Computed values

formula & symmetry & system & theory & result \\
\hline
In$_2$Sb$_2$SeTe$_5$ & #8 & bismuth-for-tellurium substitution (Bi$_{Te}$) (site 4 of 5), with 10% bismuth & PBE+D3(BJ) & a-axis length 19.13 Å; cell length b 4.263 Å; lattice parameter c 7.401 Å; mean distance between the dopant and its 3 nearest neighbours 3.034 Å; ΔV/V (per-atom volumes) -0.161 % \\
Hf$_4$ZrC$_5$ & #12 & neutral hafnium monovacancy (V$_{Hf}$) (site 2 of 2), supercell size: 30 atoms & GGA-PBEsol & density of states within about 0.4 eV of the Fermi energy 0.289 states/eV per atom \\